Calculated properties

Q: What does DFT (PBE) give for ordered Mg0.5Zn0.5O(11-20) surface in P3m1 (8.2 Å film)?
A: The ionization potential is 5.71 eV.

Q: What does DFT (PBEsol) give for a neutral F vacancy (3-fold site) in NaMgF3 in Pnma (40-atom cell, from the pure elements)?
A: The defect formation energy is 6.65 eV.

Q: What does DFT-LDA give for ZrN in P63/mmc?
A: The density of states within about 0.2 eV of the Fermi level is 0.257 states/eV per atom.

Task: estimate the DFT (PBE) result for Sb substituting for Ge (site 2 of 6) in ordered Sn0.25Si0.25Ge0.5 in Pm (1 in 12).
Answer: lattice constant a 7.282 Å, lattice constant b 4.212 Å, lattice constant c 10.34 Å, mean distance from the doped site to its 4 nearest neighbours 2.762 Å and change in volume per atom 2.673 %

Task: estimate the HSE06@PBE result for a (100) film of MgSiO3 (about 10 Å thick (on the ordered crystal's own axes), with Sn for the outermost Si).
Answer: calculated smallest direct gap 4.181 eV

Task: estimate the HSE06 hybrid DFT result for Sb4SeTe5 in P-1 (remark: doubtful: the step to a band edge, which was taken from another method's bands, may not hold here).
Answer: calculated band gap 0.00 eV

Task: estimate the r2SCAN meta-GGA result for Hf6Al2CN in C2/m.
Answer: density of states within about 0.4 eV of the Fermi level 0.485 states/eV per atom

Task: estimate the DFT-LDA result for an isolated sheet of ordered SnS0.5Se0.5 in Pmc21 (3 layers) (remark: doubtful).
Answer: ionization potential 4.44 eV

Q: What does DFT (PBEsol) give for ZnCd3TeSe3 in R3m?
A: The hole mass (harmonic mean over directions) is 0.164 m_e and the energy of mixing from ZnCd3Te4 and ZnCd3Se4 in the P-43m structure is 12.55 meV/atom.

Q: What does PBE+D3(BJ) give for an isolated sheet of Sb2S3 in C2/m (1 layer)?
A: The ionization potential is 6.08 eV.

Task: estimate the SevenNet-l3i5 (machine-learned potential) result for CuPt-ordered InGaP2 in R3m.
Answer: shear modulus (Hill average) 35.17 GPa, Young's modulus (Hill average) 87.87 GPa, elastic constant C11 105.6 GPa, elastic constant C12 32.86 GPa, elastic constant C13 31.83 GPa and elastic constant C33 122.4 GPa

Task: estimate the r2SCAN meta-GGA result for a neutral Pd vacancy (next to 2 Ge, 4 Pt and 4 Si) in Pd2Pt2GeSi3 in Pm (32-atom cell, from the pure elements) (remark: doubtful: it includes the strain energy of another functional's geometry).
Answer: defect formation energy 1.65 eV

Q: What does MACE-MPA-0 (machine-learned potential) give for the (110) surface of CoAg2Cu in P4mm (7.7 Å film)?
A: The surface energy is 0.99 J/m².

Q: What does DFT (PBE) give for the (100) surface of Ga3Al2As5 in Imm2 (8.1 Å film)?
A: The electron affinity is 3.98 eV.

Q: What does PBE+D3(BJ) give for an isolated sheet of LiGaCl4 in C2/m (1 layer)?
A: The ionization potential is 7.75 eV.

Q: What does PET-OMAD-S (machine-learned potential) give for SnSi3 in P-4m2?
A: The volume is 23.2 Å³ per atom.